First-principles data

monoclinic ordered Hf$_{0.5}$Zr$_{0.5}$SeS$_{2}$ (Pm, monoclinic); r2SCAN+D4; E$_{form}$: -1.35 eV atom⁻¹
tetragonal Ca$_{5}$Hg$_{3}$ (I4/mcm, tetragonal); r²SCAN; total magnetic moment per atom: 0.00 μ_B/atom